First-principles data

Within LAK on r2SCAN geometries, an O atom (bonded to 4 In at 2.11 to 2.34 Å) in amorphous In-Zn-O with In:Zn = 5:1 (defect-free quenched configuration #1) (remark: such values missed their lab check; a learned potential made the glass) is found to have a ¹⁷O QCC (C_Q) of 2.51 MHz. Within LAK on r2SCAN geometries, an O atom (bonded to 1 In, 1 Ga and 2 Zn; 2.67 Å from the defect) at an O vacancy holding one H (charge +1; as H on metal; the missing O was bonded to 3 In and 1 Zn; nearest metals In at 1.8 Å, In at 2.5 Å, In at 2.8 Å, In at 2.9 Å and Zn at 3.0 Å) in low-density amorphous InGaZnO4 (5.53 g/cm³) (remark: such values missed their lab check; a learned potential made the glass) is found to have a ¹⁷O QCC (C_Q) of 3.32 MHz. Within r2SCAN, an O atom (of a hydroxyl; neighbours Zn at 2.16 Å (which has 4 O), In at 2.31 Å (6 O), In at 2.34 Å (6 O); H at 0.980 Å; 0.98 Å from the defect) at interstitial H (charge -1; as a hydroxyl; nearest metals Zn at 2.5 Å, In at 2.6 Å, In at 2.6 Å, In at 3.0 Å and In at 3.3 Å) in In-Ga-Zn oxide (amorphous, 10:1:1 metal atomic ratio) (remark: such values missed their lab check; a learned potential made the glass; it may ionize in a larger cell; metals trap two of the electrons, and in HSE06 such forms are almost never as stable as charge +1) is found to have a ¹⁷O QCC (C_Q) of -5.60 MHz and an asymmetry parameter η of the electric field gradient tensor of 0.82. Within LAK on r2SCAN geometries, an O atom (bonded to 2 Ga and 1 Zn; 2.88 Å from the defect) at an O vacancy holding one H (charge -1; as H on metal; the missing O was bonded to 3 In and 1 Ga; nearest metals Ga at 2.0 Å, In at 2.3 Å, In at 2.3 Å, In at 2.8 Å and Zn at 3.5 Å) in In-Ga-Zn oxide (amorphous, 3:2:1 metal atomic ratio) (remark: such values missed their lab check; a learned potential made the glass; it may ionize in a larger cell; metals trap two of the electrons, and in HSE06 such forms are almost never as stable as charge +1; includes a lasting rearrangement of the glass; the sign means little, as η is near 1) is found to have a ¹⁷O QCC (C_Q) of 3.25 MHz.